Calculated properties

Within r2SCAN on HSE06 geometries, a palladium-on-hafnium substitution (PdHf) in m-HfO2 (charge +1, spin 1/2, about C1 symmetry, nucleus: Hf with 7 O at 2.04 to 2.32 Å, 2.32 Å from the atom with the most spin) (remark: hardly checked against measurements for such a metal; the isotropic part lacks core polarization) is found to have a ¹⁷⁷Hf Fermi contact hyperfine interaction of -12.2 MHz and an axial part (A∥ − A_iso)/2 of the ¹⁷⁷Hf hyperfine tensor of -0.57 MHz.